Computed values

According to r2SCAN+rVV10, the band of the Si-H stretch of SiH bonded to three Si (one mode per cell) at the reacting site after the step AsH3(g) → AsH2* + H* (at the two atoms of one dimer (bare Si and bare Si)) on clean Si(001)-(2×1) surface (supercell cross-section 2.4 nm²) (remark: not checked against measurements; this method's intensities are noisy on Si and Ge, and weak ones by twofold or more; the product may have lower forms) has an IR intensity per cell from the dynamic dipole normal to the surface of 12 km/mol.